Calculated properties

At the HISS+SOC level, rock-salt SrPo(001) surface (10.1 Å film) (remark: doubtful: it includes the strain energy of another functional's geometry) shows a surface energy of 0.3 J/m².
According to r2SCAN, half-Heusler CuMgSb has an a-axis length of 6.186 Å. In the lab, CuMgSb (F-43m) shows a = 6.15 Å.
According to rSCAN, monoclinic Al2ScYN4 [P2/m, no. 10] has a theoretical largest energy gap near the Fermi level of 1.022 eV and a theoretical E_LUMO − E_HOMO of 1.022 eV.
At the TM level, monoclinic Ag3Br4Cl [Cm, no. 8] shows a DOS near EF (about ±0.4 eV) of 0.432 states/eV per atom.
According to r2SCAN+SOC, hexagonal PtTi6Te2(10-10) surface [P-62m, no. 189] (12.5 Å film) has a theoretical band gap Eg of 0.0 eV.
At the r2SCAN level, a neutral Cu vacancy (next to 12 Cu) in Cu7In [Fm-3m] (32-atom cell) shows a DOS near EF (about ±0.4 eV) of 0.273 states/eV per atom.
According to r2SCAN, a (010) thin film of InNb2Ti2 (about 11 Å thick (on the ordered crystal's own axes)) has a DOS near EF (about ±0.2 eV) of 1.229 states/eV per atom.
At the r2SCAN level, a Lu dopant on a Sc site (LuSc) in trigonal Ga3RuSc3Ge2 [P31m, no. 157] (1 in 9) shows a DOS near EF (about ±0.4 eV) of 0.261 states/eV per atom.